Computed values

At the DD-PBE0 on HSE06 geometries level, a complex of an Y-on-Zr substitution and a H interstitial defect in zircon-type ZrSiO4 (charge -1, spin 1/2, about C1 symmetry, nucleus: O with 1 Si at 1.61 Å and 2 Zr at 2.16 to 2.20 Å, 2.16 Å from the atom with the most spin) (remark: this charge is never the stable one) shows a ¹⁷O Fermi contact term of 5.30 MHz, an A_dip(¹⁷O) (A∥ = A_iso + 2A_dip) of -2.14 MHz and a Voronoi atomic spin population ρ of 0.042 electrons.